Simulation summary

| formula | space group | system | method | remark | result | observed |
|---|---|---|---|---|---|---|
| ordered ZnIn₀.₅Al₁.₅O₄ | Cm, monoclinic | - | PBE | - | energy of formation -2.3 eV/atom | - |
| wurtzite cadmium selenide (112̄0) surface | P6₃mc, hexagonal | 10.8 Å thick film | r²SCAN+D3(BJ) | - | calculated smallest direct gap 1.872 eV | bulk CdSe (hexagonal, P63mc): band gap = 1.75 eV |
| TiSiO₄ (titanium orthosilicate) | Cmmm, orthorhombic | (010) facet, 12.7 Å thick film | PBE | - | calculated band gap 1.2 eV | - |
| GeSiN₂O | P2₁, monoclinic | substitutional sulfur impurity at the nitrogen site (S_{N}) (next to 1 Ge and 2 Si), 25% S-doped | PBEsol | - | lattice constant a 5.595 Å; lattice constant b 5.249 Å; lattice constant c 5.520 Å; mean distance from the doped site to its 3 nearest neighbours 2.249 Å; change in volume per atom 10.00 % | - |
| ZrCuSiAs (100) surface | P4/nmm, tetragonal | 7.3 Å thick film | PBEsol | - | surface energy 1.8 J/m2 | - |
| WZ aluminum arsenide (112̄0) surface | - | 8.1 Å thick film | PET-MAD-S 1.6 (machine-learned potential) | - | surface energy 0.8 J/m2 | - |
| Cs₂SnBr₂I₄ | Imm2, orthorhombic | - | PBE | doubtful | hole mass (harmonic mean over directions) 0.936 m_e | - |
| PbGeC2 | P-4m2 | neutral C vacancy, 32-atom cell | PBEsol | - | mean outward shift of the defect site's first shell of neighbours -0.066 Å; largest shift of a host atom 0.215 Å | - |
| rock-salt SnTe | Fm-3m | (110) surface, 13.6 Å film | PBE | - | ionization energy 4.5 eV | - |
| ordered Sn₀.₅Ge₀.₅SSe | P2/m, monoclinic | 2D slab, thickness of 3 layers | PBE+D3(BJ) | - | mean distance to the nearest neighbour 2.524 Å; height between the outermost atoms 14.88 Å; mean spacing of the layers 5.837 Å | - |
| GeH (germanium monohydride) | P3̄m1, trigonal | 2D slab, 1-layer slab | MS2 | - | ionization energy 5.1 eV | - |
| ordered ScIn₀.₅Ga₀.₅O₃ | R3, rhombohedral | - | PBEsol | - | shear modulus (Hill average) 74.16 GPa; Young's modulus (Hill average) 196.4 GPa; elastic constant C11 310.2 GPa; elastic constant C12 162.2 GPa; elastic constant C13 123.1 GPa; elastic constant C33 254.3 GPa | - |
| ZnSiO₃ (zinc metasilicate) | Imm2, orthorhombic | substitutional nitrogen impurity at the oxygen site (N_{O}) (site 4 of 4), 5.56% N-doped | PBEsol0 | - | calculated gap between filled and empty levels 3.078 eV; net spin moment of the cell 1 μB; largest spin moment on one atom 0.553 μB | - |
| ordered BeSe₀.₇₅S₀.₂₅ | P4̄3m, cubic | - | optB88-vdW | - | volume 17 Å³/atom | - |
| WReO₆ | Cmmm, orthorhombic | neutral oxygen vacancy defect (Vac_{O}) (site 6 of 6), 24-atom host supercell | PBE | - | density of states within about 0.4 eV of the Fermi level 0.272 states/eV per atom | - |
| WP (tungsten phosphide) | I4₁md, tetragonal | - | optB88-vdW | - | density of states within about 0.4 eV of the Fermi level 0.498 states/eV per atom | - |